HSE06 predicts that Gd2C2Cl in C2/c has a calculated VBM–CBM gap of 0.0 eV.

HSE06 gives Ag2Na2Br5 in Ima2 a calculated VBM–CBM gap of 0.0 eV.

HSE06 predicts that PuPbNa2Cl8 in P2/m has a calculated VBM–CBM gap of 1.2 eV.

r²SCAN gives Y2Ca3Sb3O14 in C2/m a calculated VBM–CBM gap of 0.0 eV.